{"compound": "Ag₃RuCa₂O₆", "space_group": "C2/m, No. 12", "system": "point defect Cd_Ag (3-fold site), 1 out of 9", "method": "DFT-PBEsol", "remark": "not the ground state", "DOS near EF (about ±0.4 eV) [states/eV per atom]": 0.221, "DOS spin polarization near EF [%]": -4.65, "net magnetic moment of the simulation cell (spin only) [μ_B]": 7.992, "highest spin moment of any atom [μ_B]": 1.535}
{"compound": "Ir₅Mg₂B₂Ge", "space_group": "P4/mbm, No. 127", "system": "point defect Sb_Ge, 1 out of 4", "method": "SCAN+rVV10", "DOS near EF (about ±0.4 eV) [states/eV per atom]": 0.149}
{"compound": "Pt2Al", "space_group": "Pnma", "system": "Ga substituting for Pt (site 1 of 2), 1 in 16", "method": "DFT-PBEsol", "DOS near EF (about ±0.4 eV) [states/eV per atom]": 0.310}
{"compound": "Pt₃NbS₈", "space_group": "P3̄m1, No. 164", "method": "r2SCAN+D3(BJ)", "DOS near EF (about ±0.4 eV) [states/eV per atom]": 0.310, "G_Hill [GPa]": 22.38, "polycrystalline Young's modulus (Hill) [GPa]": 57.60, "C11 [GPa]": 143.0, "C12 [GPa]": 66.43, "C13 [GPa]": 22.81}
{"compound": "AlMg₃Sr₄", "space_group": "P4/mmm, No. 123", "system": "neutral point defect Mg_Sr (8-fold site), periodic cell with 32 atoms", "method": "r2SCAN+SOC", "DOS near EF (about ±0.4 eV) [states/eV per atom]": 0.753}
{"compound": "Ir₂LaGe", "space_group": "I4₁/amd, No. 141", "system": "point defect Si_Ge, dopant: Si, 12.5%", "method": "DFT-PBEsol", "DOS near EF (about ±0.4 eV) [states/eV per atom]": 0.419}
{"compound": "GaMnCa₂O₅", "space_group": "Cm, No. 8", "system": "point defect P_O (next to 1 Ga), 1 out of 20", "method": "DFT-r2SCAN", "DOS near EF (about ±0.4 eV) [states/eV per atom]": 0.073, "DOS spin polarization near EF [%]": 97.82, "net magnetic moment of the simulation cell (spin only) [μ_B]": 15, "highest spin moment of any atom [μ_B]": 3.526}
{"compound": "TiB", "space_group": "Pnma", "system": "Br substituting for B, 1 in 16", "method": "DFT-HSE06", "DOS near EF (about ±0.4 eV) [states/eV per atom]": 0.345}
{"compound": "AlTi₅", "space_group": "Cmmm, No. 65", "method": "WC", "DOS near EF (about ±0.4 eV) [states/eV per atom]": 1.312}
{"compound": "SnZnAu₂Sr", "space_group": "I4̄m2, No. 119", "system": "point defect Al_Zn, 1 out of 5", "method": "DFT (LDA)", "DOS near EF (about ±0.4 eV) [states/eV per atom]": 0.441}
{"compound": "AlCuIrHf", "space_group": "F4̄3m, No. 216", "system": "vanadium replacing Hf, 1 out of 8", "method": "BLYP", "DOS near EF (about ±0.4 eV) [states/eV per atom]": 0.561}
{"compound": "ordered LaGa₀.₅Al₃.₅", "space_group": "P4mm, No. 99", "method": "MS-PBEl", "DOS near EF (about ±0.4 eV) [states/eV per atom]": 0.453}